Computed values

[DFT-LDA] intermetallic RhCo₂Ni₂ [Immm] (remark: doubtful: it includes the strain energy of another functional's geometry): enthalpy of mixing ΔH_mix from the Immm end members RhCo₄ and RhNi₄ = -4.870 meV atom⁻¹